Calculated properties

## *CH<sub>3</sub>NH → *CH<sub>3</sub>N + *H over W(110)
rev-vdW-DF2 results
length of the breaking N-H bond in the transition state: 1.19 Å
transition-state imaginary-mode wavenumber with immobile slab atoms, sign dropped: 413 cm⁻¹
Bader charge on the adsorbate in the transition state (net): -0.72 e
ZPVE correction to the forward barrier height: -0.17 eV

## ZrSi<sub>2</sub> [Cmcm, #63], randomly located silicon vacancy defects (V_Si), defect-to-lattice-site ratio 2.9:100, corresponding to 4% of the silicon positions
PBEsol results
density of states at the Fermi level: 0.23 states/(eV atom)

## gas-phase reaction TaCl4(SH) → TaCl4 + SH
ωB97M-V//PBE0-D3(BJ) results
remark: not checked against measurements
bond dissociation energy at 298 K (as an enthalpy): 265.0 kJ/mol
reaction Gibbs energy, Δ<sub>r</sub>G, at T = 298 K and p = 1 bar: 218 kJ/mol
reaction Gibbs energy, Δ<sub>r</sub>G, at T = 500 K and p = 1 bar: 186 kJ/mol
reaction Gibbs energy, Δ<sub>r</sub>G, at T = 700 K and p = 1 bar: 155 kJ/mol

## elementary step cyclo[C(C(CH<sub>2</sub>)(CH<sub>3</sub>))CHCHC(CH<sub>3</sub>)CHCH]* -> cyclo[C(C(CH)(CH<sub>3</sub>))CHCHC(CH<sub>3</sub>)CHCH]* + H* on the Ru(10-11) surface
harmonic transition-state theory on optB88-vdW//rev-vdW-DF2 results
remark: the same calculation in rev-vdW-DF2 missed its lab check on barriers
log10 of the forward rate coefficient in s⁻¹ at 200 °C: 9.4
log10 of the forward rate coefficient in s⁻¹ at 300 °C: 10.1
log10 of the forward rate coefficient in s⁻¹ at 400 °C: 10.6
log10 of the backward rate constant in site⁻¹ s⁻¹ at 300 °C and unit coverages: 7.5
log10 of the fraction of gas-phase collisions with the surface that lead to reaction at 300 °C: 0.0

## InGaZnO<sub>4</sub> [P2/m, #10], complex of antisite Zn on the Ga sublattice and antisite Zn on the Ga sublattice, cation-ordered supercell, global-minimum configuration found per charge state
DD-r2SCAN results
remark: its two charges lie on unlike sites or axes; not checked against measurements
acceptor level (0/-1) above E<sub>v</sub>: 1.36 eV
pressure dependence of the (0/-1) level above E<sub>V</sub>, d(E<sub>T</sub> − E<sub>V</sub>)/dP: -13 meV/GPa
pressure coefficient of the (0/-1) transition level relative to the conduction band, as depth below the CBM: 36 meV/GPa

## amorphous Ga-Zn-O with Ga:Zn = 1:1, O atom (bonded to 4 Zn; 2.92 Å from the defect) at an O vacancy holding one H (charge +1; as H on metal; the missing O was bonded to 2 Ga and 2 Zn; nearest metals Zn at 1.6 Å, Zn at 1.9 Å, Ga at 3.1 Å, Zn at 3.1 Å and Ga at 3.2 Å)
r²SCAN results
remark: such values missed their lab check; a learned potential made the glass; includes a lasting rearrangement of the glass
NQCC C_Q for ¹⁷O: 1.86 MHz
EFG tensor asymmetry: 0.29

## anti-aligned SnS<sub>2</sub> bilayer in the AbC AcB registry, under a normal load of 4 GPa, stacking sequence read from the bottom, uppercase = anion
optB86b-vdW results
remark: not checked against measurements
vacuum-aligned VBM (upper-side vacuum): -6.644 eV
CBM energy referenced to the top-surface vacuum level: -5.437 eV

## (Gd, Ta):Hf<sub>0.5</sub>Zr<sub>0.5</sub>O<sub>2</sub>, antipolar orthorhombic Pbca, Gd/(all cations) = 3.12%, Ta/(all cations) = 3.12%, unstressed, disorder represented by a single Hf<sub>15</sub>Zr<sub>15</sub>GdTaO<sub>64</sub> quasirandom cell
HSE06 on r2SCAN+rVV10 geometries results
remark: not checked against measurements; 4f levels left out
ΔE<sub>HOMO</sub> relative to the polar Pca2_1 phase, aligned at the anions: -0.13 eV
conduction-band offset relative to the polar Pca21 phase (anion-aligned): -0.09 eV